Computed values

Task: estimate the HSE result for BaAgSi (#71) (remark: doubtful: it includes the strain energy of another functional's geometry).
Answer: ΔEf -0.32 eV/atom

Task: estimate the GGA-PBEsol result for Na2AgPO4 (I-42m).
Answer: ΔEf -1.85 eV/atom

Task: estimate the PBEsol+D3(BJ) result for BaSn2O3 (#29) (remark: doubtful: it includes the strain energy of another functional's geometry).
Answer: ΔEf -1.99 eV/atom

Q: What does HSE give for La8Pt5AuPb2 (Fmm2) (remark: doubtful: it includes the strain energy of another functional's geometry)?
A: The ΔEf is -1.05 eV/atom.

Task: estimate the r2SCAN+rVV10 result for MgPb2S2Se (#164).
Answer: ΔEf -0.97 eV/atom

Task: estimate the GGA-PBEsol result for CdHg6SeTe4S2 (#8).
Answer: ΔEf -0.20 eV/atom

Q: What does HSE give for Y4Zn3Ga (#166) (remark: doubtful: it includes the strain energy of another functional's geometry)?
A: The ΔEf is -0.47 eV/atom.

Task: estimate the HSE result for Zn3CdHg2S6 (#1).
Answer: ΔEf -0.69 eV/atom

Q: What does MS-PBEl give for Cd2SSe (#59) (remark: doubtful: it includes the strain energy of another functional's geometry)?
A: The ΔEf is -0.43 eV/atom.

Task: estimate the vdW-DF3-opt1 result for HfPt2S6 (#148).
Answer: ΔEf -0.85 eV/atom

Task: estimate the r2SCAN-L result for Mo3VS2Se6 (#6) (remark: doubtful: it includes the strain energy of another functional's geometry).
Answer: ΔEf -0.77 eV/atom

When TaC (Fm-3m) is measured, the formation enthalpy is -35 kcal/mol (298 K).
Task: estimate the r2SCAN+rVV10 result for rock-salt TaC (#225) (remark: doubtful: it includes the strain energy of another functional's geometry).
Answer: ΔEf -0.73 eV/atom

Task: estimate the PBEsol+D3(BJ) result for Mg2ZnO3 (#36) (remark: doubtful: it includes the strain energy of another functional's geometry).
Answer: ΔEf -2.29 eV/atom

Q: What does PET-OMat-S (machine-learned potential) give for MnFe7B8 (#8)?
A: The ΔEf is -0.39 eV/atom.

Q: What does TM give for RuPt (#166) (remark: doubtful: it includes the strain energy of another functional's geometry)?
A: The ΔEf is -0.01 eV/atom.

Task: estimate the r2SCAN+D3(BJ) result for MoRu6Al5 (#71).
Answer: ΔEf -0.68 eV/atom

Q: What does r2SCAN+D3(BJ) give for a nanosheet of Sc2CF2 (#166) (1-layer)?
A: The ΔEf is -2.69 eV/atom.

Task: estimate the r²SCAN result for CdSn5Se6 (#12).
Answer: ΔEf -0.44 eV/atom

Task: estimate the r²SCAN result for LaAgMo2O8 (#82).
Answer: ΔEf -2.40 eV/atom

Q: What does r²SCAN give for Rb8SeSTe2 (P2/m)?
A: The ΔEf is -1.21 eV/atom.

Q: What does GGA-PBEsol give for Si3CGe2 (P3m1)?
A: The ΔEf is 0.34 eV/atom.

Task: estimate the PET-MAD-S 1.6 (machine-learned potential) result for Hf7ZrSi2C4 (#8).
Answer: ΔEf -0.94 eV/atom

Q: What does r²SCAN give for CdSnO3 (#161)?
A: The ΔEf is -1.63 eV/atom.

Q: What does PET-OMat-S (machine-learned potential) give for CdHg2STe2 (Imm2)?
A: The ΔEf is -0.26 eV/atom.

Q: What does r²SCAN give for GdCoB2 (#9)?
A: The ΔEf is -0.29 eV/atom.

Q: What does rev-vdW-DF2 give for a sheet of Hf2Zr2S7Se (Cm) (1 layer)?
A: The ΔEf is -1.60 eV/atom.

Task: estimate the LDA result for InBiSb (P63/mmc).
Answer: ΔEf 0.09 eV/atom

Task: estimate the r2SCAN+SOC result for V6W5Mo (#71) (remark: doubtful: it includes the strain energy of another functional's geometry).
Answer: ΔEf -0.08 eV/atom

Task: estimate the PET-OMat-S (machine-learned potential) result for FeCo2Ni2 (#166).
Answer: ΔEf 0.00 eV/atom

Task: estimate the r²SCAN result for Ba5CaO6 (C2/m) (remark: doubtful: two programs disagree under PBEsol).
Answer: ΔEf -2.83 eV/atom

Task: estimate the SOGGA result for a nanosheet of ScBiTe3 (#160) (1-layer) (remark: doubtful: it includes the strain energy of another functional's geometry).
Answer: ΔEf -0.63 eV/atom

Task: estimate the HSE result for Mo5B2As (#140).
Answer: ΔEf -0.32 eV/atom